We ran r²SCAN on the Ti-Cl complex (substitutional Ti and off-center substitutional Cl on two Ru sites) in Ru (space group P6$_3$/mmc) (96-site supercell, pair separation 2.30 Å, lattice-site separation 2.65 Å, 2 common host neighbors, Cl coordinated by 2 Ru) and found that its change in the relaxation volume on pairing is -0.2 Å³, its largest displacement of a host atom is 0.07 Å, its Bader charge of Ti is 1.41 e, its shortest Ti-Ru distance is 2.55 Å, its displacement of Ti off the lattice site is 0.17 Å and its Bader charge of Cl is -0.57 e.
We ran r²SCAN on the complex of two manganese atoms replacing two aluminum atoms in cubic RuAl (space group #221) (CsCl type structure, 108-site supercell, 5.18 Å apart, on lattice sites 5.17 Å apart, sharing 1 host neighbour, parallel moments) and found that its change in the relaxation volume on pairing is 0.1 Å³, its largest displacement of a host atom is 0.02 Å, its Bader charge of Mn is 0.71 e, its shortest Mn-Ru distance is 2.57 Å and its displacement of Mn off the lattice site is 0.01 Å.
When a pair of substitutional nickel (replacing copper) and interstitial hydrogen atoms in cubic Cu (space group #225) (108-site supercell, 1.64 Å apart, sharing 4 host neighbours, H beside 5 Cu) is calculated with r²SCAN, the change in the relaxation volume on pairing is 0.0 Å³, the largest displacement of a host atom is 0.04 Å, the Bader charge of Ni is -0.03 e, the shortest Ni-Cu distance is 2.50 Å, the displacement of Ni off the lattice site is 0.03 Å and the Bader charge of H is -0.27 e.
When a pair of substitutional copper (replacing rhodium) and interstitial oxygen atoms in cubic Rh (space group #225) (108-site supercell, 1.84 Å apart, sharing no host neighbours, O beside 3 Rh) is calculated with r²SCAN, the change in the relaxation volume on pairing is -1.1 Å³, the largest displacement of a host atom is 0.23 Å, the Bader charge of Cu is 0.40 e, the shortest Cu-Rh distance is 2.50 Å, the displacement of Cu off the lattice site is 0.31 Å and the Bader charge of O is -0.88 e.